DFT results

formula	space group	system	method	result
YIrAl<sub>4</sub>	No. 51	193Ir Mössbauer parameters	r2SCAN meta-GGA	Ir quadrupole splitting -2.03 mm/s; Ir-site V<sub>zz</sub> -13.2 ×10²¹ V/m²; iridium electric field gradient (EFG) asymmetry parameter 0.13
MoPd<sub>2</sub>Au	No. 166	197Au Mössbauer parameters	r2SCAN meta-GGA	Au quadrupole splitting 1.41 mm/s; Au-site V<sub>zz</sub> 13.3 ×10²¹ V/m²; gold electric field gradient (EFG) asymmetry parameter 0.00
LaAuGa<sub>4</sub>	No. 11	197Au Mössbauer parameters	r2SCAN meta-GGA	Au quadrupole splitting -0.12 mm/s
CoNi<sub>2</sub>AuAl<sub>4</sub>	No. 166	197Au Mössbauer parameters	r2SCAN meta-GGA	Au quadrupole splitting 0.36 mm/s; Au-site V<sub>zz</sub> 3.42 ×10²¹ V/m²; gold electric field gradient (EFG) asymmetry parameter 0.00